DFT results

Task: estimate the r²SCAN result for FNa5O16Si4Y4 in I-4 (remark: signs depend on the cell's orientation).
Answer: piezoelectric stress constant (e14) -0.07 C/m², piezoelectric stress constant (e15) -0.02 C/m², piezoelectric stress constant (e31) -0.26 C/m² and piezoelectric stress constant (e36) -0.13 C/m²

Q: What does r²SCAN give for Be2SnSiAs4 in I-4 (remark: signs depend on the cell's orientation)?
A: The piezoelectric stress constant (e14) is -0.11 C/m², the piezoelectric stress constant (e15) is -0.02 C/m², the piezoelectric stress constant (e31) is -0.04 C/m² and the piezoelectric stress constant (e36) is -0.10 C/m².

Q: What does r²SCAN give for MgO3Pt in R3c (remark: signs depend on the cell's orientation)?
A: The piezoelectric stress constant (e15) is -0.32 C/m², the piezoelectric stress constant (e22) is -0.26 C/m², the piezoelectric stress constant (e31) is -0.33 C/m² and the piezoelectric stress constant (e33) is 0.22 C/m².

Task: estimate the r²SCAN result for As2La4O3S6 in Iba2 (remark: signs depend on the cell's orientation).
Answer: piezoelectric stress constant (e15) 0.13 C/m², piezoelectric stress constant (e24) 0.03 C/m², piezoelectric stress constant (e31) 0.08 C/m², piezoelectric stress constant (e32) 0.12 C/m² and piezoelectric stress constant (e33) -0.02 C/m²

Task: estimate the r²SCAN+rVV10 and r²SCAN result for BeCdTe2 in Pmn21 (remark: signs depend on the cell's orientation).
Answer: piezoelectric stress constant (e15) 0.04 C/m², piezoelectric stress constant (e24) 0.06 C/m², piezoelectric stress constant (e31) -0.03 C/m², piezoelectric stress constant (e32) -0.05 C/m² and piezoelectric stress constant (e33) -0.05 C/m²

Task: estimate the r²SCAN+rVV10 and HSE06 result for CoK6Se4 in P63mc (remark: signs depend on the cell's orientation).
Answer: piezoelectric stress constant (e15) 0.04 C/m², piezoelectric stress constant (e31) 0.16 C/m² and piezoelectric stress constant (e33) -0.41 C/m²

Task: estimate the r²SCAN result for PbBi2Nb2O9 in Cmc21 (remark: signs depend on the cell's orientation).
Answer: piezoelectric stress constant (e15) 2.63 C/m², piezoelectric stress constant (e24) 6.18 C/m², piezoelectric stress constant (e31) 1.35 C/m², piezoelectric stress constant (e32) 3.28 C/m² and piezoelectric stress constant (e33) 5.32 C/m²

Task: estimate the r²SCAN+rVV10 and r²SCAN result for ordered ZnTe0.8S0.2 in Imm2 (remark: signs depend on the cell's orientation).
Answer: piezoelectric stress constant (e15) 0.05 C/m², piezoelectric stress constant (e24) -0.03 C/m², piezoelectric stress constant (e31) 0.07 C/m², piezoelectric stress constant (e32) -0.03 C/m² and piezoelectric stress constant (e33) 0.04 C/m²

Q: What does r²SCAN+rVV10 and r²SCAN give for Ag2S3SnTeZn in Cm (remark: signs depend on the cell's orientation)?
A: The piezoelectric stress constant (e11) is 0.03 C/m², the piezoelectric stress constant (e12) is -0.01 C/m², the piezoelectric stress constant (e13) is -0.04 C/m², the piezoelectric stress constant (e15) is 0.18 C/m², the piezoelectric stress constant (e24) is -0.21 C/m² and the piezoelectric stress constant (e26) is -0.01 C/m².

Task: estimate the r²SCAN+U and HSE06 result for BiFe2InO6 in R3 (remark: signs depend on the cell's orientation).
Answer: piezoelectric stress constant (e11) -0.01 C/m², piezoelectric stress constant (e14) 0.18 C/m², piezoelectric stress constant (e15) 0.64 C/m², piezoelectric stress constant (e22) 0.03 C/m², piezoelectric stress constant (e31) 1.12 C/m² and piezoelectric stress constant (e33) 2.00 C/m²

Task: estimate the r²SCAN result for ordered LiTa0.25Nb0.75O3 in R3 (remark: signs depend on the cell's orientation).
Answer: piezoelectric stress constant (e11) 0.02 C/m², piezoelectric stress constant (e14) 0.03 C/m², piezoelectric stress constant (e15) 3.71 C/m², piezoelectric stress constant (e22) -2.51 C/m², piezoelectric stress constant (e31) 0.37 C/m² and piezoelectric stress constant (e33) 1.78 C/m²

Q: What does r²SCAN give for ordered Mg0.4Cd0.2Zn0.4S in I-4m2 (remark: signs depend on the cell's orientation)?
A: The piezoelectric stress constant (e15) is -0.28 C/m² and the piezoelectric stress constant (e31) is -0.22 C/m².